Calculated properties

- Cu6Ge5 in C2/c, #15: r2SCAN meta-GGA average Bader volume of Cu 12.3 Å3, average Bader volume of Ge 17.7 Å3
- Sc2IrPd in Fm-3m: r2SCAN meta-GGA average Bader volume of Sc 10.1 Å3, average Bader volume of Ir 26.8 Å3, average Bader volume of Pd 21.5 Å3
- V2CoIr in P4/mmm: r2SCAN meta-GGA inverse volume compressibility 236 GPa
- Sc4Ge2O in I4/mmm, #139: r2SCAN meta-GGA unscreened Drude plasma energy 2.59 eV, minimum unscreened ħω_p over polarizations 2.28 eV, ħω of the lowest plasmon 9.37 eV, solar-weighted absorptance of an optically thick sample 55 %, visible light transmission (VLT) through a 10 nm film 29 %, width of the hyperbolic region 0.00 eV
- Am5Tc2O12 in C2/m, #12: r2SCAN meta-GGA volume per atom 14 Å³ per atom
- Tl2Co3Br8 in C2/m: r2SCAN+U+rVV10 effective mass of electrons 41.00 m0
- Ir2Se3 in R-3c: r2SCAN meta-GGA ⟨q_Bader⟩(Ir) 0.26 e, ⟨q_Bader⟩(Se) -0.17 e
- In3SnSe4 in I4/mmm, #139: r2SCAN+rVV10 interband ε_2 at 0.5 eV 25, interband ε_2 at 0.75 eV 14, interband ε_2 at 1 eV 21, interband ε_2 at 1.25 eV 11, interband ε_2 at 1.5 eV 6.2, interband ε_2 at 2 eV 6.4
- TlPrIn2I6 in R3, #146: r2SCAN+rVV10 enthalpy of formation -0.9 eV atom⁻¹
- Ni(PF6)2 in P-1, #2: r2SCAN+U+rVV10 ⟨q_Bader⟩(Ni) 1.57 e, ⟨q_Bader⟩(P) 3.99 e, ⟨q_Bader⟩(F) -0.80 e
- RbCuWS4 in P21/m, #11: r2SCAN+rVV10 average Bader volume of Rb 27.6 Å3, average Bader volume of Cu 13.3 Å3, average Bader volume of W 14.7 Å3, average Bader volume of S 30.5 Å3
- K4Y3ScO8 in R-3m, #166: r2SCAN shifted to the HSE06 gap photon energy hν at the 1 per micron onset of direct absorption 5.71 eV, calculated E_onset − E_g 0.23 eV, photon energy hν at the 10 per micron onset of direct absorption 5.97 eV, linear absorption coefficient (direct transitions, 589 nm) 0.00 per μm, ideal solar cell efficiency η (thickness L = 0.5 μm, direct absorption) 0.0 %
- Rb2AgBrCl3 in Amm2, #38: r2SCAN+rVV10 shifted to the HSE06 gap n_a(589 nm) 1.60, index of refraction along b at a wavelength of 589 nm 1.48, real part of the refractive index for E ∥ c at 589 nm 1.60
- PdPt2Cu in P4/mmm, #123: r2SCAN meta-GGA distance between the nearest platinum and copper atoms 2.64 Å, Pd–Pd nearest-neighbor distance 2.74 Å
- Sc2MgIr in P4/mmm, #123: r2SCAN meta-GGA (remark: elastically unstable) mass density 6.39 g/cm^3
- ZrZnGa in P63/mmc, #194: r2SCAN meta-GGA zirconium 4d density of states at the Fermi energy per eV per zirconium atom 0.79, zinc 3d density of states at the Fermi energy per eV per zinc atom 0.016, gallium 4s density of states at the Fermi energy per eV per gallium atom 0.007, gallium 4p density of states at the Fermi energy per eV per gallium atom 0.12
- GaPaBr6 in C2/m: r2SCAN+rVV10 shifted to the HSE06 gap calculated E_onset − E_g 0.42 eV, photon energy hν at the 10 per micron onset of direct absorption 3.04 eV, linear absorption coefficient (direct transitions, 589 nm) 0.00 per μm, ideal solar cell efficiency η (thickness L = 0.5 μm, direct absorption) 6.8 %
- Pd12AlSn3 in P4/mmm, #123: r2SCAN meta-GGA ⟨q_Bader⟩(Pd) -0.36 e, ⟨q_Bader⟩(Al) 1.72 e, ⟨q_Bader⟩(Sn) 0.87 e
- ZrRu4Ga3 in R-3m, #166: r2SCAN meta-GGA plasma frequency ω_p 4.20 eV, RMS Fermi velocity 3.70 ×10⁵ m/s, product of electrical resistivity ρ and carrier mean free path λ 11.6 ×10⁻¹⁶ Ω m², lowest plasma frequency ω_p 3.95 eV, largest intraband plasma frequency 4.32 eV, figure of merit ρλ along the optimal transport axis 10.8 ×10⁻¹⁶ Ω m²
- ZrFeSi2 in Cmce, #64: r2SCAN meta-GGA saturation magnetic polarisation J_s 0.009 T, electron spin polarisation at ε_F 0.0 %
- CdSbAt in P21/m, #11: r2SCAN+rVV10 Cd 4d orbital occupancy per atom 10, occupied Cd 4d band centre relative to the VBM -8.96 eV, Sb 5s orbital occupancy per atom 1.8, occupied Sb 5s band centre relative to the VBM -9.53 eV, Sb 5p orbital occupancy per atom 3.6, occupied Sb 5p band centre relative to the VBM -2.83 eV
- Sr2TmTaO6 in P21/c: r2SCAN meta-GGA effective mass of electrons 0.92 m0
- NiAs-type IrSn: r2SCAN meta-GGA rigidity modulus 63.4 GPa, E 169 GPa, negative ratio of transverse to axial strain 0.34, mass density 13.3 g/cm^3, inverse volume compressibility 171 GPa, universal anisotropy index A^U 1.6
- ReB2-type RuB2: r2SCAN meta-GGA interband ε_2 at 0.5 eV 47, interband ε_2 at 0.75 eV 26, interband ε_2 at 1 eV 19, interband ε_2 at 1.25 eV 22, interband ε_2 at 1.5 eV 13, interband ε_2 at 2 eV 21
- C4HBr2NO2 in P21/c, #14: r2SCAN+rVV10 electron effective mass at 2° from the normal to the ab plane 4.7 m0, m_e* along b 4.8 m0, electron effective mass at 2° from the a axis 27 m0
- C5H4O2N2 in P21/m, #11: r2SCAN+rVV10 energy above the hull (EAH) 229 meV/atom, energy of cohesion 5.16 eV atom⁻¹, mass density 1.69 g/cm^3
- Cm2AuP2O in C2/m, #12: r2SCAN meta-GGA size of the spin moment μ_S per curium atom with spin-orbit interaction included 6.18 μB
- Rb2KMnCl6 in P21/c, #14: r2SCAN+U+rVV10 VBM offset between the two spin channels 0.64 eV, energy of the other spin channel's band edge above the conduction band minimum 2.75 eV
- Ba2NiAsN in P4/mmm, #123: r2SCAN meta-GGA interband ε_2 at 3 eV 7.0, interband ε_2 at 5 eV 5.4
- Ba6AuZn5 in Cmmm, #65: r2SCAN meta-GGA R at λ = 450 nm 63 %, R at λ = 550 nm 56 %, R at λ = 633 nm 47 %, R at λ = 650 nm 47 %
- Ba3Ag8Zn3 in Immm, #71: r2SCAN meta-GGA interband ε_2 at 0.5 eV 77, interband ε_2 at 0.75 eV 55, interband ε_2 at 1 eV 38, interband ε_2 at 1.25 eV 29, interband ε_2 at 1.5 eV 22, interband ε_2 at 2 eV 14
- CuTaO3 in R-3, #148: r2SCAN meta-GGA (remark: elastically unstable) mass density 8.40 g/cm^3